Simulation summary

clean a-Al2O3 slab, surface O atom (bonded to 2 Al; 3.7 Å below the adsorbate-free surface's top heavy atom) beside reacted EtOH (split into C2H5O (on Al) and H (on O)), θ = 0.90 nm⁻²; r²SCAN+rVV10 (remark: one small patch, and a learned potential made the glass; other products may be lower); minimum O–Al bond length: 1.69 Å; longest O-Al bond distance: 1.70 Å